r2SCAN+rVV10 run on Hg2As2PBr (C2/c, #15) finished: magnetization M = 0.00 Bohr magnetons per atom
DFT-r2SCAN run on Lu3Zn11 (Immm, #71) finished: density = 8.82 g/cm³, energy above the lowest-energy combination of other phases = 1 meV atom⁻¹, cohesion energy = 2.42 eV/atom, D(EF) = 0.40 per eV per atom